Computed values

P4̅m2 InAlP₂ with S at 1.4×10²¹ cm⁻³ on 6.25% of P sites (ordered alloy, neutral dopants in a periodic supercell, undoped r2SCAN lattice parameters, without SOC) was studied in TASK on r2SCAN geometries (remark: the same calculation in HSE06 missed its lab check), where its optical effective mass for E ∥ c (pure host, rigid bands, equal electron count) equals 0.381 m₀ and its optical effective mass perpendicular to the c axis (undoped host, rigid bands, same electron concentration) equals 0.504 m₀.